* Ge₃STe₅ (P3m1): HSE06 hybrid DFT (remark: doubtful) DOS within ~0.2 eV of EF 0.387 states/eV per atom
* Au₂SnCuIn₂ (C2): DFT-LDA DOS within ~0.2 eV of EF 0.360 states/eV per atom
* Ti₆Ga₂C (P4/mmm), -2% uniaxial deformation along [001]: PET-MAD-S 1.6 (machine-learned potential) E_strained − E_unstrained 1.933 meV per atom, stress along the uniaxial loading direction (positive for tension) -2.112 GPa
* Heusler ScCu₂In, ε_biax = +2% in the (001) plane: CHGNet 0.3.0 (machine-learned potential) (remark: without LO-TO splitting) highest optical phonon frequency at Γ 157 1/cm
* SbGaSSe₂ (R3m): PBEsol+D3 minimum optical phonon frequency ω_min at the Γ point (imaginary modes negative) 24.37 1/cm
* BaRaZrSnO₆ (F4̄3m): HSE06+BSE refractive index at λ = 589 nm from the Bethe–Salpeter equation 2.173
* Sc2Zr2Ag (I4/mmm): MACE-MPA-0 (machine-learned potential) atomic volume 22.2 Å³/atom
* InAl₃AsSb₃ (Cm): DFT (PBEsol) directionally averaged hole effective mass (harmonic mean) 0.133 m_0, G_VRH 28.24 GPa, Hill-averaged Young's modulus 72.12 GPa, νH 0.277, calculated Vickers hardness (empirical relation) 4.264 GPa
* Mn₂InC₂ (Cmmm): HSE06 hybrid DFT (remark: not the ground state) DOS within ~0.2 eV of EF 0.276 states/eV per atom, spin polarization around the Fermi energy -7.36 %, largest local spin magnetic moment μ_spin 4.125 μB
* BaLaAgS₃ (Cmcm), +3% uniaxial deformation along [001]: PBEsol+D3(BJ) computed band gap 1.64 eV
* LaIrPt (P6̄m2): PET-OMat-S (machine-learned potential) G_VRH 35.82 GPa, Hill-averaged Young's modulus 98.38 GPa, elastic modulus C11 241.8 GPa, elastic modulus C12 168.4 GPa, elastic modulus C13 64.87 GPa, elastic modulus C33 158.8 GPa
* LiAuP₂ (Cm): PBEsol+D3(BJ) (remark: doubtful: this method may have relaxed the cell to another structure than the given one) formation energy from the elements -0.27 eV per atom